First-principles data

ωB97X-D3(BJ) run on gaseous ZrPh(OMe)3, name: trimethoxo(phenyl)zirconium finished: Zr-C distance (center to ligand) = 2.243 Å, Zr-O distance (center to ligand) = 1.924 Å, smallest C-Zr-O angle = 105 degrees, largest C-Zr-O angle = 107 degrees, smallest O-Zr-O angle = 112 degrees, largest O-Zr-O angle = 114 degrees